{"formula": "substitutional titanium on the tungsten sublattice of an unsupported 2H-WS2 monolayer at 2% tensile biaxial strain", "xc": "r2SCAN+rVV10", "remark": "not checked against measurements", "formation energy when neutral (from hcp Ti and bcc W) [eV]": -0.91}
{"formula": "adatom of H on free-standing monolayer WSe2 (2H) under 2% biaxial compression", "xc": "DFT-HSE06", "remark": "the same atoms are lower as another defect; not checked against measurements", "formation energy when neutral (from H2 gas) [eV]": 2.05}
{"formula": "Fe_Te in free-standing monolayer 2H-MoTe2", "xc": "r2SCAN+rVV10", "remark": "a lower bound, as the guest's own compounds aren't counted; not checked against measurements", "formation energy when neutral (Mo-rich, with Fe from bcc Fe) [eV]": 2.85, "formation energy when neutral (Te-rich, with Fe from bcc Fe) [eV]": 3.18}
{"formula": "substrate-free 1L 2H-MoSe2 with one Br adatom", "xc": "r2SCAN+rVV10", "remark": "not checked against measurements", "formation energy when neutral (from solid Br) [eV]": 0.61}